Simulation summary

When WMo3S8 [No. 44] (+1% biaxial strain in (010), no Poisson relaxation) is calculated with PBE+D3(BJ) (remark: doubtful), the CBM effective mass is 0.62 m₀.